Computed values

When the 24 In atoms in a-InGaZnO$_{4}$ (low density, 5.24 g/cc) (melt-quench model no. 6, without defects) is calculated with LAK on r2SCAN geometries (remark: such values missed their lab check, which had only other elements; a learned potential made the glass), the mean size of the quadrupole coupling C_Q of ¹¹⁵In (over all) is 216 MHz, the mean size of the quadrupole coupling C_Q of ¹¹⁵In (over the 16 bonded to 5 O) is 235 MHz and the mean size of the quadrupole coupling C_Q of ¹¹⁵In (over the 8 bonded to 6 O) is 177 MHz.